DFT results

At the r²SCAN+rVV10//rev-vdW-DF2 level, formation of cyclo[C(CHCH)CH(O)CHCHCHCH]* and H* from cyclo[C(CHCH2)CH(O)CHCHCHCH]* on the Ru(10-15) facet (remark: not checked against measurements) shows a reaction energy (each species adsorbed separately) of -0.19 eV. According to r²SCAN+rVV10//rev-vdW-DF2, the reaction CH3C(CH2)CH3* + O* → CH3C(CH2)CH2* + OH* on Mo(110) (remark: not checked against measurements) has a reaction energy (each species adsorbed separately) of 0.15 eV.